Simulation summary

r2SCAN predicts that scandium-site hafnium in ScRhAu<sub>2</sub> in P4/mmm, #123 (1 out of 8) has a substitution energy E<sub>sub</sub> of 0.67 eV.
rev-vdW-DF2 gives nitrogen-site sulfur in SrTaNO<sub>2</sub> in P4mm, #99 (1 out of 6) (remark: doubtful: it includes the strain energy of another functional's geometry) a substitution energy E<sub>sub</sub> of 0.44 eV.
LDA gives hexagonal Mn3Ge in P63/mmc a density of states within about 0.4 eV of the Fermi energy of 0.948 states/eV per atom, a spin polarization P close to the Fermi level of -21.22 % and a maximum site-projected spin moment of 3.249 μB. In the lab, Mn3Ge (P63/mmc) shows an ordered moment of 2 μB (hexagonal, for Mn, neutron diffraction).
HSE06+D3 predicts that Mo<sub>2</sub>SSe<sub>2</sub>Te in Cm, #8 has a volume per atom of 21.0 Å3/atom.
vdW-DF3-opt2 predicts that copper-site sodium in stannite CZGSe in I-42m, #121 (1 out of 8) has a computed E<sub>gap</sub> (HOMO-LUMO) of 0.000 eV.
MS-B86bl gives sulfur-site phosphorus (site 3 of 5) in ordered Zr<sub>0.6</sub>Ti<sub>0.4</sub>S<sub>2</sub> in P-1, #2 (1 out of 20) a computed largest eigenvalue gap in the neighborhood of the Fermi level of 0.314 eV and a computed E<sub>gap</sub> (HOMO-LUMO) of 0.000 eV.
MACE-MPA-0 (machine-learned potential) gives a neutral Hf vacancy (site 1 of 3) in Hf5TiC2N4 in P-3m1 (36-atom cell, from the pure elements) a formation enthalpy of 4.92 eV.
rSCAN predicts that a neutral vacancy on the gold sublattice (11-fold site) in MgAu<sub>5</sub>Al in P4/mmm, #123 (28-atom supercell) has a density of states within about 0.4 eV of the Fermi energy of 0.287 states/eV per atom.